DFT results

| Crystal | Space group | Method | Result |
|---|---|---|---|
| SrIn3Sn | Cmcm | r²SCAN | Sr 4d projected DOS at the Fermi level (states/eV per Sr atom) 0.17; In 5s projected DOS at the Fermi level (states/eV per In atom) 0.085; In 5p projected DOS at the Fermi level (states/eV per In atom) 0.21; Sn 5s projected DOS at the Fermi level (states/eV per Sn atom) 0.085; Sn 5p projected DOS at the Fermi level (states/eV per Sn atom) 0.19 |
| tetragonal rhodium iridium tantalum oxide (RhIrTaO6) | P4_2nm | r²SCAN | Rh 4d projected DOS at the Fermi level (states/eV per Rh atom) 0.081; Ir 5d projected DOS at the Fermi level (states/eV per Ir atom) 0.10; Ta 5d projected DOS at the Fermi level (states/eV per Ta atom) 0.010; O 2p projected DOS at the Fermi level (states/eV per O atom) 0.023 |
| tetragonal Y3Pd2Au intermetallic | P4/mmm | r²SCAN | Y 4d projected DOS at the Fermi level (states/eV per Y atom) 0.72; Pd 4d projected DOS at the Fermi level (states/eV per Pd atom) 0.19; Au 5d projected DOS at the Fermi level (states/eV per Au atom) 0.095 |
| orthorhombic BaRhSn2 intermetallic | Cmcm | r²SCAN | Ba 5d projected DOS at the Fermi level (states/eV per Ba atom) 0.35; Rh 4d projected DOS at the Fermi level (states/eV per Rh atom) 0.47; Sn 5s projected DOS at the Fermi level (states/eV per Sn atom) 0.040; Sn 5p projected DOS at the Fermi level (states/eV per Sn atom) 0.35 |
| orthorhombic Fe4Rh3Ir intermetallic | Pmmm | r²SCAN | Fe 3d projected DOS at the Fermi level (states/eV per Fe atom) 1.24; Rh 4d projected DOS at the Fermi level (states/eV per Rh atom) 0.29; Ir 5d projected DOS at the Fermi level (states/eV per Ir atom) 0.21 |
| cubic gallium chromium selenide (GaCr2Se4) | Fd-3m | r²SCAN | Ga 4s projected DOS at the Fermi level (states/eV per Ga atom) 0.10; Ga 4p projected DOS at the Fermi level (states/eV per Ga atom) 0.14; Cr 3d projected DOS at the Fermi level (states/eV per Cr atom) 0.50; Se 4p projected DOS at the Fermi level (states/eV per Se atom) 0.13 |
| monoclinic BaCa2Pd2 intermetallic | C2/m | r²SCAN | Ba 5d projected DOS at the Fermi level (states/eV per Ba atom) 0.63; Ca 3d projected DOS at the Fermi level (states/eV per Ca atom) 0.34; Pd 4d projected DOS at the Fermi level (states/eV per Pd atom) 0.081 |
| hexagonal aluminum titanium vanadium nitride (AlTi2V2N3) | P6_3/mmc | r²SCAN | Al 3p projected DOS at the Fermi level (states/eV per Al atom) 0.12; Ti 3d projected DOS at the Fermi level (states/eV per Ti atom) 0.36; V 3d projected DOS at the Fermi level (states/eV per V atom) 0.45; N 2p projected DOS at the Fermi level (states/eV per N atom) 0.064 |